First-principles data

| compound | symmetry | case | functional | remark | result |
|---|---|---|---|---|---|
| amorphous In-Ga-Zn oxide (In:Ga:Zn = 5:1:3) | - | O atom (bonded to 2 In and 2 Zn; 3.31 Å from the defect) at an O vacancy holding one H (charge +1; as H on metal; the missing O was bonded to 1 Ga and 2 Zn; nearest metals Ga at 1.9 Å, Zn at 2.0 Å, Zn at 2.3 Å, In at 3.0 Å and Ga at 3.4 Å) | HSE06 on r2SCAN geometries | such values missed their lab check; a learned potential made the glass | ¹⁷O NMR quadrupolar coupling parameter C_Q 1.77 MHz |
| F-terminated β-Ga2O3(010) (11.6 F/nm²) | - | reaction Ga(OCH3)2* + F* + Si(CH3)3(OCH3)(g) → Ga(OCH3)3* + SiF(CH3)3(g) at a top Ga atom (originally bonded to 3 F and 2 O), cell area 1.37 nm² | ωB97M-V//r2SCAN+rVV10 | not checked against measurements; a state may be metastable; the surface is metastable, as it has a lower form | ΔE_uptake of the ligand -0.46 eV |
| cubic Au3Cd | Pm-3m, No. 221 | - | r²SCAN | - | unit cell dimension a 4.1618 angstrom |
| m-O2Zr | - | interstitial nitrogen atom, most stable geometry for each charge state | HSE | not checked against measurements | charge-state -1 relaxation volume, Fermi level pinned to the valence band edge 4.7 Å^3; V_rel (q = -1, E_F = CBM) 5.3 Å^3; strain derivative of the defect formation energy, dE_f/dε, for biaxial tension in the (001) plane, q = -1, E_F at the VBM -99 meV/%; dE^f/dε under [100] uniaxial tension, charge state -1, E_F = E_V -52 meV/% |